Simulation summary

## CuO4Sr2 (#139), under 4 GPa
PET-MAD-S 1.6 (machine-learned potential) results
remark: without LO-TO splitting
highest-frequency Γ mode without LO–TO splitting: 602 cm⁻¹

## Pt2SrZr2 (#139)
PBEsol results
remark: without LO-TO splitting
highest-frequency Γ mode without LO–TO splitting: 223 cm⁻¹